Q: What does PBEsol on HSE06 geometries give for an As dangling bond (backed by one As, one Ga and one In) (charge -1; 1.0 Å into the In0.5Ga0.5As from the interface; nearest its centre are As at 0.0 Å, Ga at 2.5 Å and As at 2.5 Å) in a stack of As-terminated In0.5Ga0.5As(001)/Al2O3 heterostructure (remark: atoms' shifts narrowly missed their lab check; one small model of the interface; the alloy is an ordered stand-in)?
A: The initial-state As 3d binding-energy shift caused by the defect (one atom 4.1 Å from the defect's centre, the lower in value of 2 sorts there) is -0.22 eV, the initial-state As 3d binding-energy shift caused by the defect (one atom 4.1 Å from the defect's centre, the higher in value of 2 sorts there) is -0.15 eV, the initial-state In 3d binding-energy shift caused by the defect (one atom 4.2 Å from the defect's centre) is -0.19 eV and the initial-state Ga 2p binding-energy shift caused by the defect (one atom 4.2 Å from the defect's centre) is -0.22 eV.